According to TASK, interstitial O near the interface of amorphous HfO2 on amorphous In2O3 (1.0 Å into the amorphous In2O3 from interface 1, bonded to 1 Hf + 2 In at charge +2, bonded to 2 Hf + 2 In at charge -2) (remark: one site in one model; a metastable level in HSE06; the glass itself may hold the carrier; the defect moves or rebonds away from this site; not converged with the cell's size; the same calculation in HSE06 missed its lab check) has an E(+2/+1) − E_V, with E_V of amorphous In2O3 of 0.69 eV and an E(+1/0) − E_V, with E_V of amorphous In2O3 of 0.04 eV.